Simulation summary

isolated slab with 6 metal-atom layers built from bulk ferroelectric Pca21 Hf0.5Zr0.5O2 in the (001) orientation, c as polar axis, alternating Hf and Zr planes, 1×2 cell, positive face terminated by 2 OH⁻ and negative face by 2 H⁺, 1 Ca for Hf with 1 O vacancy per cell of 53 Å², dopants in the outermost cation layer on the positive side by r2SCAN+rVV10 (remark: not checked against measurements; includes a lasting rearrangement of the host) → average effective coordination number of Ca 5.1, ⟨d_bond⟩ of Ca 2.388 angstrom, average Bader charge on the calcium atoms 1.64 e, minimum distance between Ca and the oxygen vacancy 1.96 angstrom, average bond vector change in regions remote from the dopants 0.01 angstrom
free-standing (101) slab of tetragonal (P42/nmc) ZrO2 with 6 cation layers, indexed using lattice parameters 3.6, 3.6 and 5.2 Å, nothing adsorbed, 1 Ca-for-Zr substitution(s) with 1 O vacancy per 45 Å² cell, dopants at the film center by r2SCAN+rVV10 (remark: not checked against measurements; the doped film is only metastable) → average effective coordination number of Ca 7.7, ⟨d_bond⟩ of Ca 2.392 angstrom, average Bader charge on the calcium atoms 1.60 e, minimum distance between Ca and the oxygen vacancy 4.11 angstrom, average bond vector change in regions remote from the dopants 0.14 angstrom